Relaxed structures from a DFT study of CH3 adsorbed on Ir(111) precovered with 3.1 acac per nm²

They can include metastable forms and reference structures, such as a clean host or a free molecule. Learned potentials proposed many of the starting structures, and made any amorphous part.

A slab (C25H35Ir150O10), relaxed in rev-vdW-DF2 with the first 100 atoms held:
220
Lattice="13.643 0 0 -6.8215 11.8152 0 0 0 30" pbc="T T F"
Ir 1.364 0.788 6
Ir 4.093 0.788 6
Ir 6.821 0.788 6
Ir 9.55 0.788 6
Ir 12.279 0.788 6
Ir 0 3.151 6
Ir 2.729 3.151 6
Ir 5.457 3.151 6
Ir 8.186 3.151 6
Ir 10.914 3.151 6
Ir -1.364 5.514 6
Ir 1.364 5.514 6
Ir 4.093 5.514 6
Ir 6.822 5.514 6
Ir 9.55 5.514 6
Ir -2.729 7.877 6
Ir 0 7.877 6
Ir 2.729 7.877 6
Ir 5.457 7.877 6
Ir 8.186 7.877 6
Ir -4.093 10.24 6
Ir -1.364 10.24 6
Ir 1.364 10.24 6
Ir 4.093 10.24 6
Ir 6.822 10.24 6
Ir 0 0 8.228
Ir 2.729 0 8.228
Ir 5.457 0 8.228
Ir 8.186 0 8.228
Ir 10.914 0 8.228
Ir -1.364 2.363 8.228
Ir 1.364 2.363 8.228
Ir 4.093 2.363 8.228
Ir 6.822 2.363 8.228
Ir 9.55 2.363 8.228
Ir -2.729 4.726 8.228
Ir 0 4.726 8.228
Ir 2.729 4.726 8.228
Ir 5.457 4.726 8.228
Ir 8.186 4.726 8.228
Ir -4.093 7.089 8.228
Ir -1.364 7.089 8.228
Ir 1.364 7.089 8.228
Ir 4.093 7.089 8.228
Ir 6.821 7.089 8.228
Ir -5.457 9.452 8.228
Ir -2.729 9.452 8.228
Ir 0 9.452 8.228
Ir 2.729 9.452 8.228
Ir 5.457 9.452 8.228
Ir 0 1.575 10.456
Ir 2.729 1.575 10.456
Ir 5.457 1.575 10.456
Ir 8.186 1.575 10.456
Ir 10.914 1.575 10.456
Ir -1.364 3.938 10.456
Ir 1.364 3.938 10.456
Ir 4.093 3.938 10.456
Ir 6.822 3.938 10.456
Ir 9.55 3.938 10.456
Ir -2.729 6.301 10.456
Ir 0 6.301 10.456
Ir 2.729 6.301 10.456
Ir 5.457 6.301 10.456
Ir 8.186 6.301 10.456
Ir -4.093 8.665 10.456
Ir -1.364 8.665 10.456
Ir 1.364 8.665 10.456
Ir 4.093 8.665 10.456
Ir 6.821 8.665 10.456
Ir -5.457 11.027 10.456
Ir -2.729 11.027 10.456
Ir 0 11.027 10.456
Ir 2.729 11.027 10.456
Ir 5.457 11.027 10.456
Ir 1.364 0.788 12.684
Ir 4.093 0.788 12.684
Ir 6.821 0.788 12.684
Ir 9.55 0.788 12.684
Ir 12.279 0.788 12.684
Ir 0 3.151 12.684
Ir 2.729 3.151 12.684
Ir 5.457 3.151 12.684
Ir 8.186 3.151 12.684
Ir 10.914 3.151 12.684
Ir -1.364 5.514 12.684
Ir 1.364 5.514 12.684
Ir 4.093 5.514 12.684
Ir 6.822 5.514 12.684
Ir 9.55 5.514 12.684
Ir -2.729 7.877 12.684
Ir 0 7.877 12.684
Ir 2.729 7.877 12.684
Ir 5.457 7.877 12.684
Ir 8.186 7.877 12.684
Ir -4.093 10.24 12.684
Ir -1.364 10.24 12.684
Ir 1.364 10.24 12.684
Ir 4.093 10.24 12.684
Ir 6.822 10.24 12.684
Ir 0.007 0.009 14.896
Ir 2.708 0.008 14.94
Ir 5.447 0.004 14.902
Ir 8.165 0.005 14.878
Ir 10.919 0.009 14.865
Ir -1.333 2.367 14.946
Ir 1.364 2.354 14.911
Ir 4.094 2.354 14.913
Ir 6.803 2.385 14.934
Ir 9.552 2.386 14.902
Ir -2.722 4.728 14.94
Ir -0.01 4.74 14.905
Ir 2.726 4.742 14.887
Ir 5.455 4.726 14.893
Ir 8.182 4.733 14.94
Ir -4.091 7.086 14.901
Ir 1.371 7.102 14.893
Ir 4.084 7.103 14.91
Ir 6.812 7.086 14.895
Ir 2.733 9.447 14.89
Ir 5.457 9.434 14.913
Ir -2.726 9.45 14.9
Ir -0.007 9.462 14.942
Ir 8.171 9.462 14.927
Ir -1.36 7.107 14.96
Ir 8.22 1.576 17.047
Ir 1.379 3.943 17.031
Ir -4.09 8.664 17.036
Ir 5.429 11.009 17.031
Ir 2.752 11.071 17.029
Ir 10.909 1.542 17.065
Ir 2.755 1.6 17.116
Ir -1.357 3.931 17.144
Ir 4.08 3.936 17.051
Ir 6.786 3.929 17.15
Ir 9.549 3.904 17.111
Ir 0.024 6.286 17.069
Ir 5.424 6.289 17.098
Ir 8.223 6.325 17.053
Ir -1.373 8.685 17.144
Ir 1.393 8.689 17.097
Ir 4.109 8.68 17.116
Ir -5.458 11.002 17.138
Ir -2.737 11.023 17.094
Ir 0.069 11.056 17.077
Ir 5.477 1.53 17.234
Ir -2.732 6.303 17.186
Ir 2.721 6.291 17.19
Ir 6.824 8.61 17.217
Ir -0.018 1.553 17.326
O 0.565 6.152 19.01
O 8.184 6.824 19.024
C 5.804 6.543 19.14
C 1.819 6.729 19.114
C 6.999 7.533 19.148
C -2.394 11.257 19.148
O -0.018 11.466 19.058
C 5.652 0.402 19.165
O 2.783 1.897 19.236
O 9.378 4.088 19.198
C 1.606 8.253 19.175
O -5.712 11.351 19.175
C 0.116 0.431 19.265
O -1.242 4.235 19.281
O 6.616 4.256 19.26
C -2.829 6.034 19.311
O -1.571 8.967 19.272
O 3.89 8.951 19.256
C 0.406 1.874 19.391
H 4.967 7.044 19.637
H 5.314 10.828 19.573
H -3.254 11.736 19.633
H 0.657 8.482 19.683
C 2.692 9.064 19.679
C 9.733 5.114 19.821
C -1.657 5.274 19.843
C 6.096 5.257 19.811
H -2.909 6.999 19.83
C -2.134 9.96 19.804
C 1.736 2.17 19.874
H -0.38 2.433 19.899
H 11.723 0.709 19.974
C 5.7 11.769 19.996
H 2.756 5.071 20.129
H 6.651 1.976 20.23
H 7.795 9.265 20.171
C 5.748 1.36 20.338
C 2.528 6.13 20.317
C 7.048 8.476 20.335
H 4.869 2.013 20.386
H 1.666 10.777 20.391
H 3.454 6.668 20.543
H 6.071 8.949 20.491
C 2.419 10.059 20.765
H 5.991 11.567 21.046
H -0.791 6.736 21.111
H 3.332 10.592 21.056
C 9.26 5.229 21.244
C -1.08 5.677 21.169
H 1.869 6.207 21.202
H 7.316 7.907 21.247
H -3.706 9.832 21.222
C -2.603 9.792 21.222
H 5.826 0.783 21.282
C 1.885 2.637 21.294
H 8.264 4.788 21.332
C 5.752 5.103 21.271
H 4.656 5.048 21.367
H -0.2 5.071 21.407
H 2.924 2.914 21.509
H 1.218 3.488 21.49
H 9.253 6.273 21.582
H -2.271 8.835 21.645
H 1.975 9.555 21.64
H 6.184 4.183 21.683
H 6.077 5.983 21.847
H -2.253 10.63 21.845
H 9.929 4.647 21.899
H 1.581 1.821 21.972
H -1.828 5.578 21.97
